First-principles data

* BeZn2STeSe (space group C2): DD-PBE0 theoretical energy gap 2.6 eV
* NaMoGa2F6 (space group Fm-3m): PBEsol average electron effective mass 0.51 m0